1. orthorhombic ZnCd$_3$O$_4$ [Cmmm]: r2SCAN ΔH$_f$ -1.29 eV atom⁻¹
2. tetragonal La$_3$O$_4$Br [P4/mmm]: r2SCAN ΔH$_f$ -3.54 eV atom⁻¹
3. tetragonal germania [I$\bar{4}$m2]: MACE-MPA-0+D3(BJ) (machine-learned potential) ΔH$_f$ -1.80 eV atom⁻¹; vs experimental value: GeO2 (quartz type, P3121): formation enthalpy -131.7 kcal/mol
4. cubic ZnNiCoZr [F$\bar{4}$3m]: HSE06 ΔH$_f$ -0.17 eV atom⁻¹
5. rhombohedral WNb$_3$Ta$_2$ [R$\bar{3}$m]: PET-OMat-S (machine-learned potential) ΔH$_f$ 0.10 eV atom⁻¹
6. ZrN [P-62m]: PBEsol ΔH$_f$ -1.59 eV atom⁻¹; vs experimental value: ZrN (Fm-3m): formation enthalpy -87 kcal/mol, or -1.89 eV/atom (298 K)
7. trigonal magnesium germanium nitride [P3m1]: RPA@r²SCAN ΔH$_f$ -0.49 eV atom⁻¹
8. monoclinic ThRbCsGeS$_4$ [P2/m]: MACE-MPA-0 (machine-learned potential) ΔH$_f$ -1.28 eV atom⁻¹
9. tetragonal In$_5$P$_4$Sb [I$\bar{4}$m2]: SCAN (remark: doubtful: it includes the strain energy of another functional's geometry) ΔH$_f$ -0.27 eV atom⁻¹
10. cubic RuZrLiSb [F$\bar{4}$3m]: LDA ΔH$_f$ -0.67 eV atom⁻¹
11. orthorhombic SnAu$_2$Ba$_2$ [Immm]: MACE-MPA-0 (machine-learned potential) ΔH$_f$ -0.71 eV atom⁻¹
12. orthorhombic strontium bromide [Pnma]: PET-OMAD-S+D3(BJ) (machine-learned potential) ΔH$_f$ -2.43 eV atom⁻¹; vs experimental value: SrBr2 (P4/n): formation enthalpy -715.9 kJ/mol (298 K)
13. tetragonal In$_2$ZrSi [I4/mmm]: PET-OMat-S (machine-learned potential) ΔH$_f$ -0.16 eV atom⁻¹
14. monoclinic NbHf$_2$TiC$_2$ [Pm]: TM (remark: doubtful: it includes the strain energy of another functional's geometry) ΔH$_f$ -0.69 eV atom⁻¹
15. K2AlF5 [P4/mmm]: LDA ΔH$_f$ -3.60 eV atom⁻¹
16. cubic Zn$_3$CdSe$_4$ [P$\bar{4}$3m]: r²SCAN-L ΔH$_f$ -0.76 eV atom⁻¹
17. orthorhombic Ta$_2$AlScO$_8$ [Cmmm]: mBEEF (remark: doubtful: it includes the strain energy of another functional's geometry) ΔH$_f$ -3.25 eV atom⁻¹
18. tetragonal Ni$_2$PdHfGe$_2$ [P4mm]: HSE06 (remark: doubtful: it includes the strain energy of another functional's geometry) ΔH$_f$ -0.50 eV atom⁻¹
19. tetragonal CuTiHf [P4/nmm]: HSE06 (remark: doubtful: it includes the strain energy of another functional's geometry) ΔH$_f$ -0.10 eV atom⁻¹
20. orthorhombic Mo$_2$TiTaP$_4$ [Amm2]: PET-OMat-S (machine-learned potential) ΔH$_f$ -0.82 eV atom⁻¹
21. PdAg3N [Pm-3m]: SevenNet-l3i5 (machine-learned potential) ΔH$_f$ 0.57 eV atom⁻¹
22. trigonal AlGa$_3$P$_2$Sb$_2$ [P3m1]: LDA ΔH$_f$ -0.26 eV atom⁻¹
23. trigonal AlGa$_2$PSb$_2$ [P3m1]: HSE06 ΔH$_f$ -0.27 eV atom⁻¹
24. In3Al3P5Sb [Cm]: PBEsol+D3 (remark: doubtful: it includes the strain energy of another functional's geometry) ΔH$_f$ -0.29 eV atom⁻¹
25. trigonal BiBaAsO$_6$ [P312]: MS-PBEl ΔH$_f$ -1.51 eV atom⁻¹
26. monoclinic MoHfTi$_2$C$_4$ [P2/m]: AM05 (remark: doubtful: it includes the strain energy of another functional's geometry) ΔH$_f$ -0.69 eV atom⁻¹
27. hexagonal MgGeSe$_2$ [P6$_3$mc]: LDA ΔH$_f$ -0.60 eV atom⁻¹
28. orthorhombic CuRhRuNb [Pmmm]: PBEsol ΔH$_f$ -0.23 eV atom⁻¹
29. tetragonal Mg$_5$S$_4$Te [I$\bar{4}$m2]: SCAN+rVV10 (remark: doubtful: it includes the strain energy of another functional's geometry) ΔH$_f$ -1.52 eV atom⁻¹
30. TiAl [Pnma]: r2SCAN ΔH$_f$ -0.43 eV atom⁻¹; vs experimental value: TiAl (P4/mmm): formation enthalpy -74.5 kJ/mol
31. HfZr4TiN6 [P4mm]: r²SCAN+D3(BJ)-ATM ΔH$_f$ -1.97 eV atom⁻¹
32. rhombohedral Ta$_3$C$_2$ [R$\bar{3}$m]: PBEsol ΔH$_f$ -0.69 eV atom⁻¹